Relaxed structures from a DFT study of the reaction O-H* + NiCp2 → O-Ni(C5H5)* + CpH (first ligand exchange) on hydroxylated α-Al2O3(0001), with 15.3 bridging OH per nm²

They can include metastable forms and reference structures, such as a clean host or a free molecule. Learned potentials proposed many of the starting structures, and made any amorphous part.

A slab (Al49C5H25NiO84), relaxed in r2SCAN+rVV10 with the first 35 atoms held:
164
Lattice="12.5758 0 0 -6.2879 10.891 0 0 0 25" pbc="T T F"
Al 0.001 0 6
Al 8.085 1.556 6
Al 3.594 3.112 6
Al -0.897 4.668 6
Al 7.187 6.224 6
Al 2.696 7.78 6
Al -1.796 9.335 6
O 11.002 0.59 6.137
O 1.299 1.069 6.137
O 3.871 1.453 6.137
O 6.511 2.146 6.137
O 9.383 2.625 6.137
O -0.621 3.009 6.137
O 2.019 3.702 6.137
O 4.892 4.181 6.137
O 7.464 4.565 6.137
O -2.472 5.258 6.137
O 0.401 5.737 6.137
O 2.972 6.121 6.137
O 5.612 6.814 6.137
O -4.091 7.293 6.137
O -1.519 7.677 6.137
O 1.121 8.369 6.137
O 3.994 8.848 6.137
O 6.565 9.233 6.137
O -3.37 9.925 6.137
O -0.498 10.404 6.137
O 2.074 10.789 6.137
Al 5.391 1.038 7.002
Al 0.899 2.594 7.002
Al 8.984 4.149 7.002
Al 4.492 5.705 7.002
Al 0.001 7.261 7.002
Al -4.491 8.817 7.002
Al 3.594 10.373 7.002
Al 2.695 0.518 7.283
Al 10.779 2.072 7.28
Al 6.289 3.631 7.28
Al 1.798 5.189 7.28
Al -2.694 6.744 7.279
Al 5.39 8.299 7.281
Al 0.899 9.853 7.281
O 4.274 0.067 8.282
O 6.787 0.559 8.275
O 9.596 0.931 8.277
O -0.216 1.621 8.281
O 2.296 2.117 8.285
O 5.106 2.49 8.281
O 7.867 3.177 8.279
O 10.38 3.668 8.276
O 0.615 4.042 8.282
O 3.381 4.729 8.277
O 5.894 5.227 8.28
O 8.7 5.601 8.277
O -1.117 6.287 8.276
O 1.399 6.78 8.279
O 4.212 7.156 8.274
O 6.973 7.849 8.281
O -3.092 8.341 8.278
O -0.285 8.711 8.278
O 2.477 9.397 8.28
O 4.993 9.893 8.278
O -4.775 10.273 8.283
Al 8.084 1.55 9.149
Al 3.596 3.112 9.149
Al -0.904 4.665 9.14
Al 7.194 6.229 9.151
Al 2.701 7.778 9.164
Al -1.797 9.334 9.154
Al 6.286 10.89 9.156
Al 5.386 1.032 9.613
Al 0.896 2.594 9.611
Al 8.977 4.149 9.607
Al 4.504 5.711 9.601
Al -0.006 7.263 9.607
Al -4.489 8.825 9.618
Al 3.585 10.362 9.614
O 0.201 5.614 10.449
O 2.984 6.334 10.438
O 8.351 0.113 10.461
O 11.182 0.473 10.465
O 1.105 0.98 10.485
O 3.868 1.678 10.465
O 6.692 2.034 10.463
O 9.183 2.514 10.457
O -0.632 3.216 10.467
O 2.21 3.606 10.48
O 4.71 4.082 10.479
O 7.468 4.793 10.464
O -2.29 5.141 10.462
O 5.807 6.708 10.462
O 8.308 7.191 10.466
O -1.521 7.896 10.461
O 1.302 8.24 10.47
O 3.799 8.739 10.468
O 6.57 9.466 10.473
O -3.191 9.819 10.476
O -0.681 10.293 10.461
Al 1.788 5.216 11.328
Al 2.692 0.53 11.426
Al 10.74 2.052 11.373
Al 6.311 3.637 11.387
Al -2.679 6.738 11.394
Al 5.384 8.308 11.385
Al 0.902 9.836 11.387
Al 12.556 0.03 11.733
Al 8.037 1.565 11.723
Al 3.617 3.102 11.719
Al -0.923 4.662 11.703
Al 7.175 6.262 11.72
Al -1.817 9.36 11.724
Al 2.641 7.747 11.768
O 5.154 2.655 12.547
H 4.087 5.23 12.54
O 4.239 7.328 12.538
O 6.927 0.429 12.614
O 9.572 1.083 12.554
O 7.669 3.102 12.623
O 10.5 3.554 12.581
H 8.436 3.7 12.638
O 0.626 4.115 12.579
O 3.274 4.688 12.649
O 6.037 5.127 12.6
O 8.711 5.773 12.573
O -1.287 6.177 12.627
O 1.598 6.549 12.608
O 6.77 7.777 12.629
O -2.929 8.213 12.611
O -0.276 8.864 12.563
O 2.26 9.296 12.639
O 5.137 9.788 12.609
O -4.777 10.486 12.61
O -2.224 10.876 12.614
H 4.802 0.61 12.68
O -0.507 1.524 12.654
O 2.515 2.029 12.655
H 0.084 2.282 12.724
H 1.708 2.555 12.713
H -0.513 6.769 12.653
H 7.52 8.394 12.667
H 3.031 9.889 12.651
H 7.338 0.139 13.432
H 0.714 4.545 13.444
H 6.4 4.838 13.44
H -2.536 7.952 13.447
H 5.527 9.492 13.435
H 9.783 1.289 13.463
H 5.292 2.795 13.482
H -1.785 3.31 13.462
H 8.861 6.056 13.475
H 4.396 7.484 13.47
H -0.102 9.115 13.469
H -4.576 10.866 13.468
Ni 2.432 5.737 14.065
H 1.651 7.984 15.512
H 0.063 5.812 15.647
C 1.14 5.807 15.736
C 1.988 6.97 15.669
C 3.333 6.558 15.833
H 1.658 3.646 15.925
H 4.198 4.505 15.945
C 1.969 4.679 15.881
C 3.326 5.14 15.887
H 4.203 7.196 15.869

A slab (Al49C5H25NiO84, net moment 2 μB), relaxed in r2SCAN+rVV10 with the first 35 atoms held:
164
Lattice="12.5758 0 0 -6.2879 10.891 0 0 0 25" pbc="T T F"
Al 0.001 0 6
Al 8.085 1.556 6
Al 3.594 3.112 6
Al -0.897 4.668 6
Al 7.187 6.224 6
Al 2.696 7.78 6
Al -1.796 9.335 6
O 11.002 0.59 6.137
O 1.299 1.069 6.137
O 3.871 1.453 6.137
O 6.511 2.146 6.137
O 9.383 2.625 6.137
O -0.621 3.009 6.137
O 2.019 3.702 6.137
O 4.892 4.181 6.137
O 7.464 4.565 6.137
O -2.472 5.258 6.137
O 0.401 5.737 6.137
O 2.972 6.121 6.137
O 5.612 6.814 6.137
O -4.091 7.293 6.137
O -1.519 7.677 6.137
O 1.121 8.369 6.137
O 3.994 8.848 6.137
O 6.565 9.233 6.137
O -3.37 9.925 6.137
O -0.498 10.404 6.137
O 2.074 10.788 6.137
Al 5.39 1.038 7.002
Al 0.899 2.594 7.002
Al 8.984 4.149 7.002
Al 4.492 5.705 7.002
Al 0.001 7.261 7.002
Al -4.49 8.817 7.002
Al 3.594 10.373 7.002
Al 2.695 0.517 7.282
Al 10.779 2.073 7.282
Al 6.291 3.63 7.28
Al 1.796 5.191 7.279
Al -2.693 6.744 7.28
Al 5.389 8.298 7.281
Al 0.9 9.853 7.282
O 4.271 0.07 8.286
O 6.786 0.56 8.28
O 9.599 0.933 8.28
O -0.216 1.619 8.285
O 2.295 2.115 8.285
O 5.104 2.49 8.283
O 7.87 3.174 8.283
O 10.386 3.666 8.282
O 0.613 4.039 8.28
O 3.379 4.728 8.274
O 5.894 5.223 8.279
O 8.703 5.597 8.279
O -1.12 6.291 8.272
O 1.399 6.784 8.274
O 4.214 7.158 8.272
O 6.973 7.842 8.282
O -3.094 8.341 8.277
O -0.289 8.717 8.274
O 2.482 9.403 8.277
O 4.993 9.893 8.278
O -4.777 10.269 8.282
Al 3.593 3.115 9.142
Al -0.901 4.673 9.147
Al 8.088 1.551 9.154
Al 7.196 6.219 9.152
Al 2.701 7.784 9.165
Al -1.798 9.334 9.155
Al 6.284 10.885 9.151
Al 5.386 1.04 9.615
Al 0.893 2.591 9.608
Al 8.986 4.143 9.616
Al 4.503 5.711 9.597
Al -0.004 7.275 9.607
Al -4.494 8.809 9.614
Al 3.586 10.362 9.618
O 0.193 5.616 10.425
O 2.989 6.345 10.42
O 1.305 8.27 10.444
O 8.358 0.123 10.463
O 11.184 0.468 10.474
O 1.102 0.963 10.48
O 3.854 1.688 10.475
O 6.691 2.038 10.471
O 9.202 2.517 10.475
O -0.607 3.212 10.493
O 2.195 3.61 10.48
O 4.705 4.081 10.47
O 7.468 4.783 10.465
O -2.282 5.13 10.472
O 5.808 6.692 10.464
O 8.311 7.182 10.47
O -1.525 7.905 10.456
O 3.801 8.738 10.473
O 6.557 9.442 10.465
O -3.192 9.812 10.47
O -0.695 10.305 10.471
Al 1.784 5.273 11.311
Al 2.683 0.514 11.372
Al 10.783 2.058 11.403
Al 6.297 3.629 11.391
Al -2.664 6.735 11.389
Al 5.368 8.266 11.391
Al 0.901 9.852 11.387
Al 8.063 1.572 11.728
Al 3.583 3.152 11.702
Al -0.896 4.666 11.727
Al 7.185 6.239 11.722
Al -1.82 9.366 11.736
Al 6.243 10.853 11.72
Al 2.621 7.761 11.778
O 1.523 6.616 12.537
O -0.275 8.903 12.547
O 4.035 0.017 12.622
O 6.925 0.454 12.598
O 9.602 1.095 12.571
O 2.376 2.077 12.617
O 5.095 2.66 12.576
O 7.662 3.096 12.632
O -2.002 3.536 12.627
O 3.197 4.679 12.639
O 6.052 5.109 12.61
H 3.932 5.324 12.639
O 8.73 5.761 12.57
O -1.274 6.199 12.606
H -0.459 6.743 12.62
O 4.21 7.287 12.551
O 6.768 7.75 12.629
O -2.923 8.216 12.626
H 7.519 8.365 12.642
O 2.258 9.317 12.638
O 5.122 9.734 12.61
O -4.767 10.445 12.556
H 4.799 0.618 12.655
O -0.454 1.452 12.679
H 1.077 3.401 12.67
H 8.409 3.718 12.655
O 0.681 4.285 12.651
H 3.025 9.913 12.655
H 0.392 1.901 12.77
H 7.27 0.155 13.442
H 6.439 4.829 13.442
H -2.497 7.919 13.434
H 9.769 1.331 13.483
H 2.738 1.797 13.463
H 5.258 2.93 13.479
H -1.625 3.288 13.474
H 8.888 6.023 13.477
H 4.349 7.462 13.481
H -0.006 8.92 13.463
H 5.489 9.452 13.451
H -4.553 10.564 13.48
Ni 1.795 5.416 14.032
H 2.116 7.873 15.588
H -0.259 6.61 15.731
C 1.968 6.815 15.747
C 2.99 5.839 15.831
H 4.053 6.026 15.803
C 0.715 6.15 15.803
C 0.968 4.759 15.944
H 0.22 3.982 16.004
C 2.371 4.56 15.959
H 2.88 3.614 16.068

A slab (Al49C5H25NiO84, net moment 2 μB), relaxed in r2SCAN+rVV10 with the first 35 atoms held:
164
Lattice="12.5758 0 0 -6.2879 10.891 0 0 0 25" pbc="T T F"
Al 0.001 0 6
Al 8.085 1.556 6
Al 3.594 3.112 6
Al -0.897 4.668 6
Al 7.187 6.224 6
Al 2.696 7.78 6
Al -1.796 9.335 6
O 11.002 0.59 6.137
O 1.299 1.069 6.137
O 3.871 1.453 6.137
O 6.511 2.146 6.137
O 9.383 2.625 6.137
O -0.621 3.009 6.137
O 2.019 3.702 6.137
O 4.892 4.181 6.137
O 7.464 4.565 6.137
O -2.472 5.258 6.137
O 0.401 5.737 6.137
O 2.972 6.121 6.137
O 5.612 6.814 6.137
O -4.091 7.293 6.137
O -1.519 7.677 6.137
O 1.121 8.369 6.137
O 3.994 8.848 6.137
O 6.565 9.233 6.137
O -3.37 9.925 6.137
O -0.498 10.404 6.137
O 2.074 10.789 6.137
Al 5.391 1.038 7.002
Al 0.899 2.594 7.002
Al 8.984 4.149 7.002
Al 4.492 5.705 7.002
Al 0.001 7.261 7.002
Al -4.49 8.817 7.002
Al 3.594 10.373 7.002
Al 2.695 0.517 7.281
Al 10.779 2.073 7.282
Al 6.291 3.63 7.28
Al 1.796 5.191 7.279
Al -2.693 6.744 7.28
Al 5.39 8.298 7.281
Al 0.9 9.853 7.282
O 4.271 0.071 8.286
O 6.786 0.56 8.28
O 9.599 0.933 8.28
O -0.216 1.62 8.285
O 2.295 2.115 8.285
O 5.104 2.49 8.283
O 7.871 3.175 8.283
O 10.386 3.666 8.282
O 0.613 4.039 8.28
O 3.379 4.729 8.274
O 5.894 5.223 8.278
O 8.703 5.597 8.279
O -1.12 6.291 8.272
O 1.399 6.785 8.274
O 4.214 7.158 8.272
O 6.974 7.842 8.282
O -3.094 8.341 8.277
O -0.289 8.717 8.274
O 2.482 9.403 8.277
O 4.993 9.893 8.278
O -4.776 10.269 8.282
Al 3.593 3.116 9.142
Al -0.901 4.673 9.147
Al 8.088 1.551 9.154
Al 7.196 6.219 9.152
Al 2.701 7.784 9.165
Al -1.798 9.334 9.155
Al 6.285 10.885 9.151
Al 5.385 1.04 9.615
Al 0.893 2.591 9.608
Al 8.986 4.143 9.616
Al 4.503 5.711 9.597
Al -0.004 7.275 9.607
Al -4.494 8.809 9.614
Al 3.586 10.362 9.617
O 0.193 5.616 10.425
O 2.989 6.345 10.42
O 1.305 8.271 10.444
O 8.358 0.124 10.463
O 11.184 0.468 10.474
O 1.103 0.963 10.479
O 3.854 1.688 10.475
O 6.69 2.038 10.471
O 9.202 2.517 10.475
O -0.607 3.212 10.493
O 2.195 3.61 10.48
O 4.704 4.082 10.47
O 7.468 4.783 10.465
O -2.282 5.13 10.472
O 5.808 6.692 10.464
O 8.311 7.182 10.47
O -1.524 7.905 10.456
O 3.801 8.738 10.472
O 6.557 9.442 10.465
O -3.192 9.812 10.471
O -0.695 10.305 10.471
Al 1.785 5.273 11.31
Al 2.683 0.514 11.373
Al 10.783 2.058 11.403
Al 6.297 3.629 11.391
Al -2.664 6.735 11.39
Al 5.368 8.266 11.39
Al 0.901 9.852 11.387
Al 8.063 1.573 11.728
Al 3.583 3.152 11.702
Al -0.895 4.666 11.728
Al 7.184 6.239 11.722
Al -1.82 9.366 11.736
Al 6.242 10.853 11.72
Al 2.621 7.762 11.778
O 1.522 6.617 12.535
O 4.21 7.287 12.55
O -0.275 8.903 12.548
O 4.035 0.017 12.622
O 6.926 0.454 12.599
O 9.602 1.095 12.571
O 2.376 2.077 12.618
O 5.094 2.661 12.577
O 7.662 3.096 12.632
O -2.003 3.536 12.626
O 3.196 4.679 12.638
O 6.051 5.109 12.61
H 3.931 5.324 12.639
O 8.729 5.761 12.57
O -1.274 6.199 12.606
H -0.459 6.744 12.621
O 6.767 7.751 12.629
O -2.923 8.216 12.627
H 7.519 8.365 12.643
O 2.258 9.318 12.637
O 5.121 9.734 12.61
O -4.768 10.445 12.556
H 4.8 0.619 12.655
O -0.454 1.452 12.679
H 1.077 3.402 12.672
H 8.409 3.718 12.655
O 0.681 4.286 12.652
H 3.026 9.914 12.654
H 0.392 1.901 12.769
H 7.274 0.155 13.441
H 6.439 4.828 13.442
H -2.495 7.918 13.434
H 9.768 1.334 13.482
H 2.739 1.797 13.464
H 5.258 2.931 13.48
H -1.625 3.288 13.473
H 8.887 6.024 13.477
H 4.351 7.462 13.48
H -0.011 8.935 13.465
H 5.487 9.45 13.45
H -4.554 10.564 13.48
Ni 1.8 5.42 14.031
H 2.132 7.877 15.585
H -0.244 6.62 15.74
C 1.983 6.819 15.745
C 3.003 5.841 15.825
H 4.067 6.027 15.794
C 0.729 6.156 15.806
C 0.98 4.765 15.947
H 0.23 3.989 16.01
C 2.383 4.564 15.955
H 2.891 3.617 16.06

A slab (Al49C5H25NiO84, net moment 2 μB), relaxed in r2SCAN+rVV10 with the first 35 atoms held:
164
Lattice="12.5758 0 0 -6.2879 10.891 0 0 0 25" pbc="T T F"
Al 0.001 0 6
Al 8.085 1.556 6
Al 3.594 3.112 6
Al -0.897 4.668 6
Al 7.187 6.224 6
Al 2.696 7.78 6
Al -1.796 9.335 6
O 11.002 0.59 6.137
O 1.299 1.069 6.137
O 3.871 1.453 6.137
O 6.511 2.146 6.137
O 9.383 2.625 6.137
O -0.621 3.009 6.137
O 2.019 3.702 6.137
O 4.892 4.181 6.137
O 7.464 4.565 6.137
O -2.472 5.258 6.137
O 0.401 5.737 6.137
O 2.972 6.121 6.137
O 5.612 6.814 6.137
O -4.091 7.293 6.137
O -1.519 7.677 6.137
O 1.121 8.369 6.137
O 3.994 8.848 6.137
O 6.565 9.233 6.137
O -3.37 9.925 6.137
O -0.498 10.404 6.137
O 2.074 10.788 6.137
Al 5.39 1.038 7.002
Al 0.899 2.594 7.002
Al 8.984 4.149 7.002
Al 4.492 5.705 7.002
Al 0.001 7.261 7.002
Al -4.49 8.817 7.002
Al 3.594 10.373 7.002
Al 2.694 0.522 7.281
Al 10.78 2.075 7.28
Al 6.285 3.632 7.283
Al 1.8 5.182 7.282
Al -2.695 6.742 7.281
Al 5.393 8.298 7.28
Al 0.898 9.857 7.278
O 4.279 0.065 8.279
O 6.791 0.559 8.283
O 9.597 0.933 8.279
O -0.219 1.618 8.28
O 2.296 2.109 8.272
O 5.107 2.488 8.282
O 7.868 3.178 8.281
O 10.379 3.672 8.278
O 0.609 4.047 8.275
O 3.378 4.73 8.28
O 5.891 5.226 8.274
O 8.699 5.601 8.278
O -1.115 6.293 8.287
O 1.393 6.79 8.278
O 4.209 7.158 8.272
O 6.974 7.846 8.278
O -3.087 8.338 8.279
O -0.281 8.715 8.286
O 2.473 9.401 8.282
O 4.991 9.895 8.278
O -4.773 10.265 8.28
Al 8.086 1.56 9.148
Al 7.184 6.222 9.148
Al 2.701 7.778 9.13
Al -1.797 9.339 9.138
Al 3.591 3.099 9.182
Al -0.898 4.664 9.153
Al -6.283 10.887 9.159
Al 5.381 1.056 9.616
Al 0.889 2.582 9.605
Al 8.977 4.155 9.612
Al 4.487 5.699 9.614
Al 0.002 7.26 9.613
Al -4.495 8.821 9.613
Al 3.602 10.374 9.607
O 2.195 3.568 10.434
O 2.934 6.348 10.423
O 8.373 0.126 10.464
O 11.185 0.473 10.472
O 1.107 0.96 10.466
O 3.878 1.677 10.468
O 6.696 2.038 10.479
O 9.199 2.523 10.466
O -0.631 3.232 10.457
O 4.7 4.082 10.468
O 7.463 4.791 10.464
O -2.289 5.151 10.47
O 0.211 5.639 10.477
O 5.804 6.703 10.454
O 8.314 7.192 10.46
O -1.503 7.908 10.486
O 1.286 8.262 10.51
O 3.801 8.744 10.455
O 6.562 9.453 10.465
O -3.179 9.82 10.463
O -0.674 10.303 10.477
Al 1.797 5.124 11.348
Al 0.918 9.886 11.338
Al 2.701 0.554 11.386
Al 10.786 2.065 11.387
Al 6.269 3.645 11.403
Al -2.69 6.745 11.39
Al 5.398 8.282 11.409
Al 12.553 0.002 11.738
Al 8.072 1.609 11.721
Al -0.941 4.68 11.729
Al 7.185 6.253 11.714
Al 2.737 7.744 11.674
Al -1.83 9.358 11.692
Al 3.54 3.267 11.816
O 6.973 0.447 12.616
H 4.792 0.669 12.618
O 9.597 1.096 12.582
O -0.424 1.534 12.627
O 2.443 2.01 12.605
H 0.334 2.145 12.642
O 5.091 2.689 12.598
O 7.65 3.11 12.636
O 10.517 3.541 12.611
O 0.58 4.221 12.551
O 3.064 4.758 12.595
O 6.039 5.149 12.584
O 8.72 5.773 12.567
O -1.336 6.201 12.644
O 4.242 7.353 12.575
O 6.8 7.777 12.609
O -2.919 8.234 12.616
H 7.545 8.399 12.625
O 2.284 9.281 12.621
O 5.114 9.766 12.6
O -4.754 10.439 12.56
O -2.194 10.882 12.627
H 8.388 3.743 12.669
H 4.358 6.387 12.662
H -0.549 6.756 12.7
O -0.272 8.984 12.723
O 1.614 6.755 12.771
H 3.061 9.862 12.756
H 2.231 6.098 13.204
H -0.434 9.705 13.35
H 7.399 0.209 13.445
H -1.639 3.275 13.433
H 0.921 4.383 13.429
H -2.509 7.947 13.436
H 5.404 9.39 13.436
H 9.764 1.418 13.467
H 2.799 1.743 13.456
H 5.276 2.969 13.495
H 6.316 4.93 13.474
H 8.868 6.038 13.474
H -4.593 10.661 13.477
Ni 1.226 8.266 14.05
H 3.32 7.354 15.842
H 2.793 9.985 15.815
H 0.969 6.04 15.897
C 1.097 7.112 15.905
C 2.34 7.804 15.874
H -1.003 7.853 15.891
C 0.055 8.069 15.886
C 2.058 9.195 15.863
C 0.649 9.367 15.859
H 0.12 10.309 15.87
